When C15 CaPd<sub>2</sub> is calculated with MACE-MPA-0 (machine-learned potential), the atomic volume is 19 Å³/atom. We ran r²SCAN on orthorhombic Ta-Pb compound TaPb<sub>2</sub> in Fddd (+1% uniaxial strain along [010]) and found that its atomic volume is 24 Å³/atom.